compound; space group; case; method; remark; result; observed
CaHfTeO6; P312; -; r²SCAN+U, scaled to measurement; -; Mn²⁺ emission energy (r2SCAN+U) 2.43 eV; -
Ta26W3Bi intermetallic; P4/mmm, no. 123; -; DFT (PBEsol); -; net magnetic moment μ 0.00 μB per atom; -
Pd9As8; Fm-3m; -; r²SCAN+rVV10; -; net magnetic moment μ 0.00 μB per atom; -
B8ClN3Sc8; P3m1, no. 156; -; r2SCAN meta-GGA; -; "ρ 3.89 g cm⁻³; energy relative to competing phases 37 meV atom⁻¹; atomization energy per atom 6.21 eV atom⁻¹; DOS at the Fermi level 0.32 per eV per atom"; -
olivine-type Al2BeO4; -; -; r2SCAN meta-GGA; -; B_0 237 GPa; bulk modulus = 240 GPa (chrysoberyl, single crystal, 298 K, adiabatic)
CsNb2O10Sr2TiTl; Cc, no. 9; -; r²SCAN, for its lowest face; -; "E_surf 0.05 J m⁻²; E_vac − E_VBM for this surface 3.92 eV"; -
Al3CuN5P; P-421m, no. 113; -; DD-RSH-CAM with spin-orbit coupling; -; calculated DD-RSH-CAM minimum direct gap minus fundamental gap 0.77 eV; -
Zn4SeS3; R3m; Li on Zn's site; a hydrogen-like model (on r²SCAN's band mass); a hydrogen-like estimate; "energy separation between the deepest defect level and the nearest band edge 0.13 eV; energy of the defect's acceptor level (E_VBM = 0) 0.13 eV"; -
lithium zinc nitride Li13Zn11N12; P1, no. 1; -; DFT (PBEsol); -; "ρ 4.77 g cm⁻³; energy relative to competing phases 11 meV atom⁻¹; DOS at the Fermi level 0.16 per eV per atom"; -
hafnium niobium carbide Hf6Nb2C7; Fm-3m, no. 225; -; r2SCAN meta-GGA; -; E_f -0.91 eV atom⁻¹; -
As2CuO6; C2/m, no. 12; -; r2SCAN meta-GGA; -; "G 57 GPa; Young's modulus 152 GPa"; -
silver nickel oxide AgNi4O8; I4/m, no. 87; neutral vacant O site (Va_O); r2SCAN meta-GGA; -; vacancy-induced change in total magnetic moment 1.92 μ_B; -
CeYSb2; R-3m; -; DFT (PBEsol); -; f-electron excitation energy to the unoccupied bands in the Hubbard-I approximation 2.4 eV; -
C9GdHf16N36Ta; P3m1, no. 156; -; r2SCAN meta-GGA; the magnetic order is undecided; "largest site-resolved magnetic moment 6.83 μ_B; saturation magnetic polarisation J_s 0.10 T; energy by which FM order is favored over the best competing order 0.0 meV per magnetic atom"; -
Ge3Ni6Sb; C2, no. 5; -; r2SCAN meta-GGA; -; B_0 163 GPa; -
silver bismuth arsenide Ag4Bi7As8; P21/m, no. 11; -; a learned potential, on a structure that the potential relaxed and DFT didn't; -; "equilibrium volume V_0 from ML force field relaxation only (no DFT relaxation) 24.90 A^3/atom; E_f (MLIP energy and geometry, not DFT-relaxed) 0.060 eV atom⁻¹; machine-learned force field energy above the hull of competing phases (MLFF-optimised geometry, not optimised by DFT) 60 meV atom⁻¹"; -
calcium vanadium oxide Ca2V2O7; P-1, no. 2; -; a search for hops corrected in HSE06 (with a learned potential, which alone relaxed some or all structures); -; HSE06 diffusion barrier for interstitial copper along the most favourable path 0.83 eV; -
AsHfSi(0 0 1) slab; P4/nmm, no. 129; -; r2SCAN meta-GGA; -; specific surface energy 0.82 J m⁻²; -
Ti6Re2Os3Hg5 intermetallic; P4/mmm, no. 123; -; r²SCAN+rVV10; -; "Wulff-shape surface energy Σγ_hkl A_hkl/ΣA_hkl 1.09 J m⁻²; fractional area of the dominant set of symmetry-equivalent faces on the Wulff polyhedron 66 %; Wulff shape flatness 3.78; crystal elongation from the Wulff construction 1; Wadell sphericity of the Wulff polyhedron 0.69; formation energy ΔE_f for a 5 nm crystallite -0.204 eV atom⁻¹"; -
aluminum bismuth antimonide Al4BiSb3; I-42m, no. 121; -; r2SCAN meta-GGA; -; net magnetic moment μ 0.00 μB per atom; -
Ru3Ir intermetallic; R-3m, no. 166; (0001) face; r2SCAN meta-GGA; on (0001), next to Ir; "r²SCAN barrier height E_b for dissociative chemisorption of gaseous H2O 0.55 eV; DFT-r2SCAN reaction barrier for H2O dissociation from the adsorbed molecular precursor 0.93 eV; TS energy for H2O bond scission calculated with the r2SCAN meta-GGA 0.55 eV; r2SCAN dissociative adsorption energy of H2O (adjacent fragments) 0.05 eV"; -
ordered Hf1.5Ti0.5N; Amm2, no. 38; -; r2SCAN meta-GGA; -; "ρ 11.59 g cm⁻³; energy relative to competing phases 35 meV atom⁻¹; atomization energy per atom 6.91 eV atom⁻¹; DOS at the Fermi level 0.42 per eV per atom"; -
tin selenide Sn2Se3; C2/m, no. 12; -; r²SCAN+rVV10; -; volume per atom 28.2 A^3/atom; -
C2SiTh; I-42d, no. 122; -; HSE06 hybrid DFT; -; "calculated direct gap E_g^dir 0.91 eV; calculated E_gap with SO coupling 0.87 eV"; -